We ran r2SCAN-D4//rev-vdW-DF2 on solid Cu(C7H10F6NO2)2 (C7H10F6NO2 has SMILES COCCNCC([O-])(C(F)(F)F)C(F)(F)F) (3 formula units per primitive cell of the P-1 molecular crystal) (remark: the same calculation in rev-vdW-DF2 missed its lab check on differences between like compounds) and found that its static sublimation energy (no vibrations) is 150.0 kJ/mol, its sublimation enthalpy at 298 K is 144.5 kJ/mol and its D4 dispersion part of the static sublimation energy is 74.2 kJ/mol. When the gas-phase dissociation Ta(NEt)Cl3⁻ → TaCl3⁻ + NEt is calculated with ωB97M-V//ωB97X-D3(BJ) (remark: not checked against measurements; a ground state's spin is unsure), the dissociation energy at 0 K is 5.91 eV. When trigonal O2Si (space group P3_121) (α-quartz structure, uniaxial strain perpendicular to the (0001) plane, in-plane lattice parameters fixed) is calculated with PBEsol, the true tensile stress (at 30% tensile strain) is 44.6 GPa, the true tensile stress (at 33% tensile strain) is 48.6 GPa, the true tensile stress (at 36% tensile strain) is 52.3 GPa, the true tensile stress (at 39% tensile strain) is 55.5 GPa, the true tensile stress (at 40.4% tensile strain) is 56.9 GPa and the true tensile stress (at 42% tensile strain) is 55.4 GPa. We ran ωB97M-V/C-PCM//B3LYP-D4 on HF-mediated Si–O bond scission in the SiO2 model cluster Si(OH)3-OSiF3 in water (explicit solvation by 3 further H2O, 1 mol dm⁻³ etchant, associative mechanism as an alternative to the lowest route found) (remark: this method missed its lab check) and found that its Gibbs energy barrier at 25 °C (largest rise from the reactants or any minimum reached first) is 53.9 kJ/mol. When AlHMe2 adsorbed on bare anatase TiO2(101) (associative (non-dissociative) adsorption at 0.86 nm⁻²) is calculated with rev-vdW-DF2//r2SCAN+rVV10 (remark: not checked against measurements; counts from the monomer, though the vapour can be largely dimers), the adsorption energy (negative if bound) is -1.74 eV. When a Ga atom (bonded to 4 O; to 5 O without the defect; 2.11 Å from the defect) at an O vacancy holding one H (charge +1; as H on metal; the missing O was bonded to 1 In and 2 Ga; nearest metals Ga at 1.9 Å, Ga at 2.1 Å, In at 2.3 Å, Zn at 2.8 Å and Zn at 3.1 Å) in am-InGaZnO4 is calculated with r2SCAN (remark: not checked against measurements; a learned potential made the glass; includes a lasting rearrangement of the glass; without the cell's charged background, about 0.2 eV higher per unit of positive charge; with the core hole its sign may differ), the initial-state Ga 1s binding-energy shift (relative to its element's mean in the defect-free film) is 0.01 eV and the initial-state Ga 1s binding-energy shift (relative to the same atom without the defect) is 0.45 eV. When the Ga + Xe system (two neutral atoms in free space) (lowest potential curve found, separated-atom asymptote set to zero) is calculated with scalar-relativistic ωB97M-V (remark: not checked against measurements), the interaction energy (1.3 Å apart) is 58.08 eV, the interaction energy (1.4 Å apart) is 40.57 eV, the interaction energy (1.5 Å apart) is 28.55 eV, the interaction energy (1.6 Å apart) is 20.20 eV, the interaction energy (1.8 Å apart) is 10.25 eV and the interaction energy (2 Å apart) is 5.295 eV. When an F atom (bonded to 2 Hf of the surface) of reacted XeF2 (split into Xe (on Hf) and 2 × F (on Hf)) on clean m-HfO2(-111) (at a coverage of 0.76/nm²) is calculated with r2SCAN on r2SCAN+rVV10 geometries (remark: other products may be lower), the Bader charge of F (ground state) is -0.76 e, the Bader charge of F (with the core hole, counting its charge) is -0.01 e and the adsorbate's gain of Bader electrons with the core hole (which overstates the charge transfer) is 0.22. When rhombohedral InGaZnO4 (R3m) with Ti substituting for 25% of the In (3.1×10²¹ dopants per cm³) (crystal with separate Ga and Zn layers, neutral dopants in a periodic supercell, undoped r2SCAN lattice parameters, without SOC) is calculated with HSE06 on r2SCAN geometries (remark: not checked against measurements), the magnetic moment per dopant is 1 μB, the magnetic moment on Ti is 0.89 μB and the magnetic moment on Ti's neighbors is -0.03 μB. We ran r2SCAN with semicore states on an O atom (bonded to 1 In and 2 Ga at 1.83 to 2.22 Å) in amorphous In-Ga mixed oxide with a molar In-to-Ga ratio of 3:1 (undefected host, quenched structure no. 1) (remark: such values missed their lab check; a learned potential made the glass) and found that its quadrupole coupling C_Q of ¹⁷O is 6.27 MHz. When epsilon-InNi (grain-boundary-free, perfectly rough surfaces (p = 0), orientationally averaged) is calculated with PBEsol + a Boltzmann size-effect model (remark: not checked against measurements; its bulk resistivity comes from a calculation that missed its lab check), the square-wire resistivity at 295 K (5 nm wide) is 68.1 μΩ cm, the square-wire resistivity at 295 K (10 nm wide) is 42.3 μΩ cm, the square-wire resistivity at 295 K (20 nm wide) is 29.0 μΩ cm and the square-wire resistivity at 295 K (50 nm wide) is 20.7 μΩ cm. When the reaction TiI4* + SiH3* → TiI3* + SiH3I* on the Si/Ti-terminated Ti5Si3(0001) surface is calculated with rev-vdW-DF2 (remark: this method puts whole depositions too far uphill; the program warned about an electronic state; an adsorbate has partly split), the reaction energy (each species adsorbed separately) is -0.66 eV.